V2Ir2Ge9 (Imm2) by HSE06 -> volume 19.9 Å³/atom
Li3Sr3La5O12 (Pm) by HSE06 -> volume 14.2 Å³/atom
MgBe7Te8 (C2) by r²SCAN+rVV10 -> volume 23.6 Å³/atom
Ta$_{4}$Ag$_{7}$Al$_{29}$ (P4/mmm, No. 123) by r2SCAN -> volume 16.2 Å³/atom